Calculated properties

B3PW91 predicts that Li2ZnSi in F-43m has a theoretical minimum vertical band gap of 2.161 eV. PBEsol+U predicts that Cs2VMnF6 in Fm-3m (on the lattice of Rb2VMnF6) has a magnetic moment of 0.2 μB per atom. GFN1-xTB (tight binding) gives Ti6O in P-31m (uniaxial ε_[0001] = +3.6%, ε_⊥ = 0) a frequency of the lowest Γ-point optical mode (negative values denote imaginary frequencies) of 146.9 cm^-1. SevenNet-l3i5 (machine-learned potential) gives V5Pd in Cmmm (uniaxial strain ∥ [001]: -2.25%) an E(ε) − E(0) of 2.617 meV atom⁻¹ and a uniaxial normal stress (compression negative) of -2.749 GPa.